crystal  space group  case  lab value  theory  result
GeSnO4  P21/c, No. 14  -  -  MACE-MPA-0 (machine-learned potential)  volume per atom 11.1 Å³ per atom
InSc2N3  P-3m1, No. 164  neutral fluorine interstitial (F_{i}), 36-atom cell  -  DFT (PBEsol)  calculated largest E_g near the Fermi energy 1.082 eV; calculated occupied-unoccupied gap 0.000 eV
α-cesium chloride  Pm-3m, No. 221  (110) surface plane, 14.4 Å film  CsCl (Pm-3m): ionisation energy = 7.71 eV (photoelectric threshold)  revPBE  valence band maximum below the vacuum level 5.31 eV
SnSi2Ge3  P3m1  -  -  DFT (PBE)  ΔH_f 0.08 eV/atom